Within r2SCAN+rVV10 with HSE06 band edges, a zinc vacancy (V_Zn) in ordered Cd0.25Zn0.75Se (Amm2) (2a site (0, 0, 0.5), most favorable growth conditions for the defect) (remark: further charges may be stable) is found to have a formation energy (EF = Eg/2) of 1.07 eV.
Within hybrid DFT (HSE06), the (100) face of LiTiO5P (Pnma) (top layer O, then O, Ti, O2P and O, from the bulk band edges) is found to have an IP of 11.62 eV.
Within DFT (r2SCAN), the (111) face of double perovskite MoZnBa2O6 (top layer a half layer of Zn, then BaO3) is found to have an E − E_VBM of occupied surface states of 0.22 eV and a direction-averaged surface stress (tensile positive) of -0.7 N/m.
Interstitial O in MgZnO2 (Pmc21) was studied in r2SCAN with HSE06 band edges (remark: further charges may be stable), where its number of unpaired electrons per defect of charge +1 equals 1, its number of unpaired electrons per defect of charge 0 equals 0.00 and its number of unpaired electrons per defect of charge -2 equals 0.00.